amorphous InGaZnO4 of low density (5.53 g/cm³), O atom (bonded to 2 In, 1 Ga and 1 Zn; 2.68 Å from the defect) at an O vacancy holding two H (charge +2; as one H on metal and a hydroxyl; the missing O was bonded to 2 In and 2 Zn; nearest metals In at 1.9 Å, In at 2.1 Å, Zn at 2.4 Å, Zn at 3.1 Å and Ga at 3.6 Å)
functional: LAK on r2SCAN geometries
remark: such values missed their lab check; a learned potential made the glass
quadrupole coupling C_Q of ¹⁷O: -2.85 MHz